First-principles data

Lu1 Nb1 O4 [#141], under 6 GPa pressure
functional: optB88-vdW
average volume per atom: 13.6 Å3/atom

K6 O2 S1 [#162], under 3 GPa pressure
functional: PBEsol
average volume per atom: 26.2 Å3/atom

SiSSe [Ima2], at 2 GPa
functional: rVV10
average volume per atom: 24.0 Å3/atom

rhombohedral Ni₃C, (0001) plane strained biaxially by -1.2%
functional: HSE06
average volume per atom: 9.4 Å3/atom